Computed values

Formula, Symmetry, System, Functional, Remark, Result
Na2LiCu3C6, R32, on the lattice of Na2LiAu3C6, GGA-PBEsol, -, calculated smallest direct gap 1.800 eV
V3Nb2Al, P4/mmm, -, GGA-PBEsol, -, elastic constant C33 279.2 GPa; elastic constant C44 31.09 GPa; Poisson's ratio (Hill average) 0.366; longitudinal speed of sound in a polycrystal 5.917 km/s; transverse speed of sound in a polycrystal 2.720 km/s; elastic Debye temperature 370.6 K
NbMo2Se4Te2, P-6m2, uniaxially strained by -0.8% along [11-20], r2SCAN+D3(BJ), -, "density of states within about 0.2 eV of the Fermi level 0.242 states/eV per atom; spin polarisation near the Fermi level -1.73 %; largest spin moment on one atom 0.367 μB; energy relative to the unstrained cell 0.473 meV/atom; uniaxial stress, positive in tension -0.767 GPa"
Sc3Cu4, I4/mmm, -, MS-PBEl, -, net magnetic moment 0.1 μB/atom
Pb4STe3, R-3m, R3m atomic arrangement with 12% mixed pairs, r²SCAN, -, volume 33 Å³/atom
Li3BiO4, I-42m, -, r²SCAN, -, formation energy -1.7 eV/atom
PdTaNbTe6, Cm, -, r2SCAN+rVV10, -, density of states within about 0.2 eV of the Fermi level 0.262 states/eV per atom
AgNaAl2Te4, I-4, -, AM05, -, mean electron effective mass 0.16 m_e
HgZn4S5, I-4, -, PET-OMat-S+D3(BJ) (machine-learned potential), -, bulk modulus 72 GPa
MnCo2PdNi4, Pmmm, -, MACE-MPA-0 (machine-learned potential), -, formation energy 0.0 eV/atom
GeSi4C5, Cm, -, GGA-PBEsol, -, volume 11 Å³/atom
PdAuSb2, P-3m1, 4 GPa, r²SCAN, -, lattice constant a 4.233 Å; lattice constant c 5.521 Å; density 10.60 g/cm³; mean distance to the nearest neighbour 2.746 Å; shortest distance from Sb to its first shell of neighbours 2.742 Å; longest distance from Sb to its first shell of neighbours 2.877 Å
Hf3ScAs2, P-4m2, -, PET-OMat-S (machine-learned potential), without LO-TO splitting, highest zone-center phonon frequency 313 cm-1
V3Mn2ReCo3Pt3, P-1, -0.75% isotropic strain within the (100) plane, GGA-PBEsol, doubtful, lattice constant a 5.161 Å; lattice constant b 5.185 Å; lattice constant c 6.325 Å; density 13.59 g/cm³; mean distance to the nearest neighbour 2.557 Å; shortest distance from Co to its first shell of neighbours 2.546 Å
MgIn7La4Pt2Li2, P1, -0.5% isotropic strain within the (001) plane, r²SCAN, -, lattice constant a 5.931 Å; lattice constant b 8.790 Å; lattice constant c 8.830 Å; density 7.719 g/cm³; mean distance to the nearest neighbour 2.876 Å; shortest distance from Li to its first shell of neighbours 2.763 Å
C4H8N10O8, P-1, -1.5% isotropic strain within the (001) plane, r2SCAN+D3(BJ), -, longest distance from H to its first shell of neighbours 1.033 Å; strain normal to the (001) plane 1.633 %
BaBi2Al2O7, R32, uniaxially strained by -1% along [0001], r²SCAN, -, calculated smallest direct gap 3.843 eV
Pd2Sn3, P63/mmc, -1.5% isotropic strain within the (10-10) plane, SevenNet-l3i5 (machine-learned potential), -, volume 22 Å³/atom
Sc3TeS2, P-3m1, -1.5% isotropic strain within the (0001) plane, rev-vdW-DF2, -, volume 22 Å³/atom
CdSn3O4, P4mm, -, rev-vdW-DF2, -, volume 18 Å³/atom
SO2, Aea2, -, LDA, -, mean electron effective mass 1.61 m_e
Ba6SnO8, Fm-3m, "+3% biaxial strain parallel to (001), zero out-of-plane strain", SCAN0, -, calculated band gap 3.6 eV
TaPt6Ge, P4/mmm, -, GGA-PBEsol, -, elastic constant C33 332.8 GPa; elastic constant C44 63.58 GPa; Poisson's ratio (Hill average) 0.369; longitudinal speed of sound in a polycrystal 4.225 km/s; transverse speed of sound in a polycrystal 1.925 km/s; elastic Debye temperature 260.3 K
CaGaSn, P63/mmc, -, LDA, -, density of states within about 0.4 eV of the Fermi level 0.186 states/eV per atom